an extra Rh atom in amorphous TiO2, charge +2, mean over cells' lowest sites by r2SCAN meta-GGA (remark: this method missed its lab check; a learned potential made the glass) => d_NN of Rh 1.99 Å